Computed values

At the rSCAN level, SnWTa$_2$ [Ama2] (remark: doubtful: it includes the strain energy of another functional's geometry) shows a mixing enthalpy with respect to Pm$\bar{3}$n W$_3$Sn and Pm$\bar{3}$n Ta$_3$Sn of -82.21 meV atom⁻¹.